DFT results

compound  symmetry  method  result
CaB2O4  Pbcn  DFT-r2SCAN  high-frequency dielectric constant 2.73; frequency of the lowest-lying optic mode at the zone centre 73 cm^-1; highest zone-centre phonon wavenumber with the longitudinal-optical (LO) correction 1612 cm^-1
Fe2Ga3N5  I-4m2  DFT-r2SCAN  atomic volume 11 Å3/atom
CuK5O4(1 5 0) surface  Cccm, orthorhombic  r²SCAN+U  work function 2.0 eV
BaY2Be2As4  R-3m  DFT-HSE06  calculated bandgap 0.3 eV
PrRe4Si2 (praseodymium rhenium silicide)  Cmmm, orthorhombic  r²SCAN, with independent particles  extinction coefficient κ of the film at a wavelength of 193 nm 2.58; thin-film refractive index (n) at λ = 193 nm 1.84; layer thickness d (OD = 3, λ = 193 nm) 41 nm
KBi(CO3)2  P21  HSE06 with spin-orbit coupling  bandgap calculated using HSE06 with SOC 4.62 eV; spin splitting at the top of the valence band with the HSE06 hybrid functional 0.000 meV; linear spin-splitting coefficient at the valence band maximum (HSE06) 0.04 eV Å; proportion of Rashba-type spin texture at the VB edge calculated with HSE06 0.00 %; HSE06 spin-splitting energy ΔE at the CBM 358 meV; HSE06 VBM valley splitting 0.000 meV
MgNb2N3 (magnesium niobium nitride)  P6322, hexagonal  DFT-r2SCAN  shear modulus 202 GPa; Young's modulus (Y) 488 GPa
ScSnSe3  P-31m  r²SCAN+rVV10  shear modulus 13 GPa; Young's modulus (Y) 33 GPa